Calculated properties

[HSE06 + spin-orbit coupling] tetragonal AgHg2GaS4 (I-42m), free carriers (electrons): Seebeck coefficient at 900 K and a carrier concentration of 1e+18 cm⁻³ = -383 uV/K, Seebeck coefficient at 900 K and a carrier concentration of 1e+19 cm⁻³ = -198 uV/K, Seebeck coefficient at 900 K and a carrier concentration of 1e+20 cm⁻³ = -71 uV/K
[r²SCAN + spin-orbit coupling] scheelite-type lutetium orthovanadate, holes in the valence band: Seebeck coefficient at 900 K and a carrier concentration of 1e+18 cm⁻³ = 857 uV/K, Seebeck coefficient at 900 K and a carrier concentration of 1e+19 cm⁻³ = 658 uV/K, Seebeck coefficient at 900 K and a carrier concentration of 1e+20 cm⁻³ = 460 uV/K, Seebeck coefficient at 900 K and a carrier concentration of 1e+21 cm⁻³ = 263 uV/K